First-principles data

Q: What does GGA-PBEsol give for MgZr3Ir2NiAl2 in #38?
A: The electronic DOS in a window of about ±0.4 eV centered on the Fermi energy is 0.614 states/eV per atom.

Task: estimate the GGA-PBEsol result for Hf replacing vanadium (Hf(V)) (site 2 of 4) in CaV4O10 in #6 (1 out of 8) (remark: doubtful: the cell isn't fully relaxed).
Answer: electronic DOS in a window of about ±0.4 eV centered on the Fermi energy 0.227 states/eV per atom, DOS spin polarization near EF 26.76 %, total spin magnetic moment of the cell 0.923 Bohr magnetons and maximum local spin moment 0.360 Bohr magnetons